When a Sn atom (bonded to 4 N) of gaseous tetrakis(dimethylamido)tin (Sn(NMe2)4) (gas phase, single molecule) is calculated with r2SCAN+rVV10, the bond distance R(Sn–N) is 2.03 Å.